Ce3CuSiS7 (P63) | DFT (r2SCAN) | elastic constant (C11) 118 GPa | elastic constant (C12) 38.4 GPa | elastic constant (C13) 46.0 GPa | elastic constant (C33) 102 GPa | elastic constant (C44) 36.0 GPa
K2CuAs (Cmcm) | r2SCAN+rVV10 | elastic constant (C11) 52.9 GPa | elastic constant (C12) 11.7 GPa | elastic constant (C13) 8.0 GPa | elastic constant (C22) 48.9 GPa | elastic constant (C23) 25.5 GPa | elastic constant (C33) 39.1 GPa
Ca3Au2Ge4 (C2/m) | DFT (r2SCAN) | elastic constant (C11) 87.4 GPa | elastic constant (C12) 52.6 GPa | elastic constant (C13) 42.4 GPa | elastic constant (C22) 131 GPa | elastic constant (C23) 56.3 GPa | elastic constant (C33) 99.7 GPa
Al4CON2 (I-42m) | DFT (r2SCAN) | elastic constant (C11) 258 GPa | elastic constant (C12) 156 GPa | elastic constant (C13) 141 GPa | elastic constant (C33) 294 GPa | elastic constant (C44) 162 GPa | elastic constant (C66) 172 GPa
Y2PdSn (P21/m) | DFT (r2SCAN) | elastic constant (C11) 136 GPa | elastic constant (C12) 59.9 GPa | elastic constant (C13) 38.0 GPa | elastic constant (C22) 117 GPa | elastic constant (C23) 75.4 GPa | elastic constant (C33) 101 GPa
La3SnSi (Cmmm) | DFT (r2SCAN) | elastic constant (C44) 37.4 GPa | elastic constant (C55) 35.5 GPa | elastic constant (C66) 26.6 GPa
ordered Hf0.5Zr0.5TiAs (I4mm) | DFT (r2SCAN) | elastic constant (C11) 221 GPa | elastic constant (C12) 127 GPa | elastic constant (C13) 91.3 GPa | elastic constant (C33) 274 GPa | elastic constant (C44) 70.5 GPa | elastic constant (C66) 134 GPa
MnIn2Cr2S6 (C2/m) | DFT (r2SCAN) | elastic constant (C11) 123 GPa | elastic constant (C12) 39.6 GPa | elastic constant (C13) 53.5 GPa | elastic constant (C22) 115 GPa | elastic constant (C23) 45.1 GPa | elastic constant (C33) 108 GPa